## short-circuited Pt(111)/wurtzite Al₀.₆₇Sc₀.₃₃N(0001)/Pt(111) capacitor, 8 cation planes thick, ordered alloy with zigzag chains of the rarer cation, fcc Pt strained to fit the film, abrupt single-domain model, polarized from bottom to top, with one added N atom in the layer of cation plane 2 from the bottom, one per 55 Å², neutral cell, planes counted from the interface that the polarization points away from
r2SCAN+rVV10 results
remark: not checked against measurements
Fermi-level-referenced band shift from the defect at cation plane 1: 0.14 eV
Fermi-level-referenced band shift from the defect at cation plane 2: 0.04 eV
Fermi-level-referenced band shift from the defect at cation plane 3: 0.20 eV
Fermi-level-referenced band shift from the defect at cation plane 4: 0.20 eV
Fermi-level-referenced band shift from the defect at cation plane 5: 0.15 eV
Fermi-level-referenced band shift from the defect at cation plane 6: 0.08 eV